{"compound": "SrSnSb2O8", "space_group": "C2/m", "method": "PBEsol", "volume per atom [Å³ per atom]": 15}
{"compound": "Ga2AlNP2", "space_group": "Imm2", "system": "ε_biax = -3% in the (001) plane, all other strains zero", "method": "revPBE0", "computed VBM–CBM gap [eV]": 1.8}
{"compound": "La2PtGa", "space_group": "P4/mmm", "method": "r2SCAN", "ρλ along the c-axis [10⁻¹⁶ Ω m²]": 19.21}
{"compound": "CaAuAgSiGe", "space_group": "C2221", "method": "HSE06", "computed VBM–CBM gap [eV]": 0.0}
{"compound": "ordered Rb0.5K0.5AgSe", "space_group": "P4mm", "method": "r2SCAN", "remark": "without LO-TO splitting", "ω_max(Γ) [cm⁻¹]": 138}
{"compound": "WMo2Al", "space_group": "P42/mmc", "method": "PBEsol", "remark": "without LO-TO splitting", "ω_max(Γ) [cm⁻¹]": 357}
{"compound": "Zn4Cd2Te5Se", "space_group": "Cm", "method": "BLYP", "remark": "doubtful: it includes the strain energy of another functional's geometry", "formation energy per atom [eV per atom]": -0.5}
{"compound": "Co2Ni3Cu", "space_group": "P4/mmm", "method": "PET-OMat-S (machine-learned potential)", "volume per atom [Å³ per atom]": 11}
{"compound": "YInS2", "space_group": "P63/mmc", "method": "r2SCAN", "frequency of the lowest Γ-point optical mode (negative values denote imaginary frequencies) [cm⁻¹]": 32.11}
{"compound": "GaS", "space_group": "R3m", "method": "DD-PBE0", "computed smallest direct gap [eV]": 2.763, "measured": "GaS (P63/mmc): smallest direct gap 2.8 eV (298 K, approximate one-photon absorption edge)"}
{"compound": "NaHgSbTe4", "space_group": "I-4", "method": "MACE-MPA-0 (machine-learned potential)", "remark": "doubtful: it relaxed to a cell whose proportions differ from the given one's by over 8%", "volume per atom [Å³ per atom]": 41}
{"compound": "ordered Mg0.2Zn0.8Se0.6Te0.4", "space_group": "R3m", "system": "under biaxial strain of +2% in the (0001) plane", "method": "r2SCAN", "strain energy [meV/atom]": 6.587, "average in-plane normal stress (+ tensile, − compressive) [GPa]": 1.975}
{"compound": "Sr3Al2As3P", "space_group": "C2", "system": "under uniaxial strain of +2.4% in the [100] direction, other dimensions fixed", "method": "PET-OMat-S (machine-learned potential)", "frequency of the lowest Γ-point optical mode (negative values denote imaginary frequencies) [cm⁻¹]": 53.72}
{"compound": "VRu2Zn", "space_group": "P4/mmm", "method": "HSE06", "elastic stiffness c13 [GPa]": 179.6, "elastic stiffness c33 [GPa]": 289.8, "elastic stiffness c44 [GPa]": 100.5, "polycrystalline Poisson's ratio ν (Hill average)": 0.310, "longitudinal sound velocity vl (polycrystalline) [km/s]": 6.133, "transverse acoustic velocity vT in polycrystalline form [km/s]": 3.218}
{"compound": "ordered Ge0.1Si0.9", "space_group": "R3m", "method": "PBEsol", "electron effective mass m* [m_e]": 0.26}
{"compound": "ordered InP0.8Sb0.2", "space_group": "Cm", "system": "ε_[100] = +1%, uniaxial", "method": "PET-OMAD-S+D3(BJ) (machine-learned potential)", "volume per atom [Å³ per atom]": 26}
{"compound": "MgLaPt2P2", "space_group": "P-3m1", "method": "N12", "compression modulus [GPa]": 105}
{"compound": "V2Sn", "space_group": "I4/mmm", "method": "r2SCAN+SOC", "density of states N(E) averaged over approximately EF ± 0.2 eV [states/eV per atom]": 0.637, "mean magnitude of the group velocity on the Fermi surface [10⁵ m/s]": 3.332}
{"compound": "Mg2CdTe3", "space_group": "Cmc21", "method": "r2SCAN", "frequency of the lowest Γ-point optical mode (negative values denote imaginary frequencies) [cm⁻¹]": 35.28}
{"compound": "SrAg2PbGe", "space_group": "Imm2", "method": "HSE06", "computed VBM–CBM gap [eV]": 0.0}
{"compound": "Ti2NbZn", "space_group": "Cmmm", "method": "PBEsol", "density of states N(E) averaged over approximately EF ± 0.4 eV [states/eV per atom]": 1.191, "ω_max(Γ) of the simulation cell [cm⁻¹]": 249.0}
{"compound": "TiNbRu3Al", "space_group": "Amm2", "method": "MACE-MPA-0 (machine-learned potential)", "frequency of the lowest Γ-point optical mode (negative values denote imaginary frequencies) [cm⁻¹]": 127.7}
{"compound": "Ti4RhPd", "space_group": "P4/mmm", "system": "-1% biaxial strain in the (001) plane", "method": "PET-OMat-S (machine-learned potential)", "strain energy [meV/atom]": 1.721, "average in-plane normal stress (+ tensile, − compressive) [GPa]": -1.675}
{"compound": "Ca2BiSb2", "space_group": "Immm", "system": "-2.4% biaxial strain in the (100) plane", "method": "SCAN", "computed VBM–CBM gap [eV]": 0.0}
{"compound": "Ta3Rh5", "space_group": "Cmmm", "method": "PBEsol", "compression modulus [GPa]": 264}
{"compound": "CeHI2", "space_group": "P63/mmc", "method": "r2SCAN+D3(BJ)", "magnetic moment [Bohr magnetons per atom]": 0.2}
{"compound": "CsInO2", "space_group": "R-3m", "method": "evGW0@PBEsol", "computed smallest direct gap [eV]": 3.506}
{"compound": "TiCo2Pt", "space_group": "P4/mmm", "system": "-0.75% biaxial strain in the (001) plane", "method": "WC", "magnetic moment [Bohr magnetons per atom]": 0.4}
{"compound": "TaNi6Sn", "space_group": "P4/mmm", "method": "PBEsol", "frequency of the lowest Γ-point optical mode (negative values denote imaginary frequencies) [cm⁻¹]": 116.3}
{"compound": "Ca5Au2O8", "space_group": "I4/mmm", "method": "AM05", "electron effective mass m* [m_e]": 0.55}
{"compound": "YRhTe", "space_group": "F-43m", "method": "HSE12", "computed smallest direct gap [eV]": 1.073}
{"compound": "Cu2CdSiS2Te2", "space_group": "C2", "method": "PBEsol", "electron effective mass m* [m_e]": 0.11}